[SCAN] cubic Laves phase TiCr2, uniaxial strain ε = +1% along [111]: near-Fermi-level density of states (DOS, window half-width ≈ 0.2 eV) = 0.502 states/eV per atom